DFT results

Within r2SCAN+rVV10, melt-quenched amorphous Al23.3Hf10.9Sr4.7O61.2 (remark: a learned potential made the glass) is found to have a mass density of 5.410 g cm⁻³, a Young's modulus of elasticity of 131 GPa, an average cation coordination number of 5.37, an average bond length d_avg of 2.035 Å and a per-atom formation energy of -3.40 eV per atom. amorphous As35Sb24Se41 was studied in r2SCAN+rVV10 (remark: a learned potential made the glass), where its mass density equals 4.969 g cm⁻³, its Young's modulus of elasticity equals 17.4 GPa, its average atomic coordination equals 2.65, its average bond length d_avg equals 2.566 Å and its per-atom formation energy equals -0.0485 eV per atom. amorphous Sb16Te58S26 was studied in r2SCAN+rVV10 (remark: a learned potential made the glass), where its mass density equals 5.186 g cm⁻³, its Young's modulus of elasticity equals 20.5 GPa, its average atomic coordination equals 2.32, its average bond length d_avg equals 2.687 Å and its per-atom formation energy equals 0.00916 eV per atom. Within r2SCAN+rVV10, melt-quenched amorphous germanium-silicon-tellurium-selenium (27 at.% Ge, 22 at.% Si, 24 at.% Te and 27 at.% Se) (remark: a learned potential made the glass) is found to have a mass density of 4.394 g cm⁻³, a Young's modulus of elasticity of 27.5 GPa, an average atomic coordination of 2.97, an average bond length d_avg of 2.490 Å and a per-atom formation energy of -0.0815 eV per atom. melt-quenched amorphous gallium-selenium (9 at.% Ga and 91 at.% Se) was studied in r2SCAN+rVV10 (remark: a learned potential made the glass), where its mass density equals 4.295 g cm⁻³, its Young's modulus of elasticity equals 13.5 GPa, its average bond length d_avg equals 2.375 Å and its per-atom formation energy equals -0.0544 eV per atom. Within r2SCAN+rVV10, amorphous Zr63Al22Si8Hf7 oxide (remark: a learned potential made the glass) is found to have a mass density of 5.126 g cm⁻³, a Young's modulus of elasticity of 136 GPa, an average cation coordination number of 5.94, an average bond length d_avg of 2.053 Å and a per-atom formation energy of -3.51 eV per atom. Within r2SCAN+rVV10, melt-quenched amorphous La18.2Zr14.5Hf3.6O63.6 (remark: a learned potential made the glass) is found to have a mass density of 6.265 g cm⁻³, a Young's modulus of elasticity of 105 GPa, an average cation coordination number of 6.61, an average bond length d_avg of 2.315 Å and a per-atom formation energy of -3.73 eV per atom. Within r2SCAN+rVV10, melt-quenched amorphous gallium-germanium-selenium (11 at.% Ga, 14 at.% Ge and 75 at.% Se) (remark: a learned potential made the glass) is found to have a mass density of 4.324 g cm⁻³, a Young's modulus of elasticity of 16.5 GPa, an average atomic coordination of 2.59 and a per-atom formation energy of -0.214 eV per atom. Within r2SCAN+rVV10, melt-quenched amorphous In26.3Hf8.3Zn4.7O60.7 (remark: a learned potential made the glass) is found to have a mass density of 7.344 g cm⁻³, a Young's modulus of elasticity of 109 GPa, an average cation coordination number of 5.56, an average bond length d_avg of 2.127 Å and a per-atom formation energy of -2.22 eV per atom. Within r2SCAN+rVV10, melt-quenched amorphous Al22.6La12.1Hf5.7O51.8N7.7 (remark: a learned potential made the glass) is found to have a mass density of 5.251 g cm⁻³, a Young's modulus of elasticity of 112 GPa, an average cation coordination number of 5.21, an average bond length d_avg of 2.130 Å and a per-atom formation energy of -3.19 eV per atom. Within r2SCAN+rVV10, amorphous Al47Hf36La17 oxide (remark: a learned potential made the glass) is found to have a mass density of 6.204 g cm⁻³, a Young's modulus of elasticity of 128 GPa, an average cation coordination number of 5.53, an average bond length d_avg of 2.072 Å and a per-atom formation energy of -3.52 eV per atom. Within r2SCAN+rVV10, melt-quenched amorphous Hf18.2Y18.2O63.6 (remark: a learned potential made the glass) is found to have a mass density of 7.456 g cm⁻³, a Young's modulus of elasticity of 132 GPa, an average cation coordination number of 6.49, an average bond length d_avg of 2.209 Å and a per-atom formation energy of -3.82 eV per atom. melt-quenched amorphous Bi15.5Ba11.8La9.4Nb4.1O59.3 was studied in r2SCAN+rVV10 (remark: a learned potential made the glass), where its mass density equals 6.436 g cm⁻³, its Young's modulus of elasticity equals 43.0 GPa, its average cation coordination number equals 5.51, its average bond length d_avg equals 2.426 Å and its per-atom formation energy equals -2.52 eV per atom. Within r2SCAN+rVV10, melt-quenched amorphous germanium-tellurium (46 at.% Ge and 54 at.% Te) (remark: a learned potential made the glass) is found to have a mass density of 5.594 g cm⁻³, a Young's modulus of elasticity of 28.9 GPa, an average atomic coordination of 2.96, an average bond length d_avg of 2.740 Å and a per-atom formation energy of 0.0601 eV per atom. melt-quenched amorphous Si19.8Y8Ge6.9O65.3 was studied in r2SCAN+rVV10 (remark: a learned potential made the glass), where its mass density equals 3.295 g cm⁻³, its Young's modulus of elasticity equals 68.1 GPa, its average cation coordination number equals 4.51, its average bond length d_avg equals 1.863 Å and its per-atom formation energy equals -2.89 eV per atom. melt-quenched amorphous Hf19.9Al13.1Si2.5O64.5 was studied in r2SCAN+rVV10 (remark: a learned potential made the glass), where its mass density equals 7.157 g cm⁻³, its Young's modulus of elasticity equals 147 GPa, its average cation coordination number equals 5.64, its average bond length d_avg equals 1.995 Å and its per-atom formation energy equals -3.49 eV per atom. Within r2SCAN+rVV10, melt-quenched amorphous Al23Y11.3Hf4.7O60.9 (remark: a learned potential made the glass) is found to have a mass density of 4.707 g cm⁻³, a Young's modulus of elasticity of 131 GPa, an average cation coordination number of 5.27, an average bond length d_avg of 2.025 Å and a per-atom formation energy of -3.49 eV per atom. melt-quenched amorphous Hf23.9Al6Y5.3O64.8 was studied in r2SCAN+rVV10 (remark: a learned potential made the glass), where its mass density equals 8.016 g cm⁻³, its Young's modulus of elasticity equals 152 GPa, its average cation coordination number equals 6.09, its average bond length d_avg equals 2.099 Å and its per-atom formation energy equals -3.68 eV per atom. Within r2SCAN+rVV10, melt-quenched amorphous arsenic-selenium (13 at.% As and 87 at.% Se) (remark: a learned potential made the glass) is found to have a mass density of 4.272 g cm⁻³, a Young's modulus of elasticity of 13.0 GPa, an average atomic coordination of 2.13, an average bond length d_avg of 2.382 Å and a per-atom formation energy of 0.0554 eV per atom. Within DFT-r2SCAN, amorphous zirconium-cobalt-titanium-tantalum (39 at.% Zr, 27 at.% Co, 21 at.% Ti and 13 at.% Ta) (remark: a learned potential made the glass) is found to have a mass density of 7.990 g cm⁻³, an average atomic coordination of 12.4, an average bond length d_avg of 2.932 Å and a per-atom formation energy of -0.00772 eV per atom. Within r2SCAN+rVV10, melt-quenched amorphous (Zr0.76Si0.24)O2 (remark: a learned potential made the glass) is found to have a mass density of 4.631 g cm⁻³, a Young's modulus of elasticity of 115 GPa, an average cation coordination number of 5.73, an average bond length d_avg of 2.039 Å and a per-atom formation energy of -3.47 eV per atom. Within r2SCAN+rVV10, melt-quenched amorphous (Hf0.32Te0.68)O2 (remark: a learned potential made the glass) is found to have a mass density of 6.280 g cm⁻³, a Young's modulus of elasticity of 58.1 GPa, an average cation coordination number of 4.74, an average bond length d_avg of 2.023 Å and a per-atom formation energy of -1.93 eV per atom. melt-quenched amorphous Zr-doped La2O3 (10 cation % Zr) was studied in r2SCAN+rVV10 (remark: a learned potential made the glass), where its mass density equals 6.058 g cm⁻³, its Young's modulus of elasticity equals 74.1 GPa, its average cation coordination number equals 6.22, its average bond length d_avg equals 2.417 Å and its per-atom formation energy equals -3.66 eV per atom. melt-quenched amorphous Al24.3Hf9.9Y3.8O62 was studied in r2SCAN+rVV10 (remark: a learned potential made the glass), where its mass density equals 5.315 g cm⁻³, its Young's modulus of elasticity equals 144 GPa, its average cation coordination number equals 5.16, its average bond length d_avg equals 1.959 Å and its per-atom formation energy equals -3.43 eV per atom.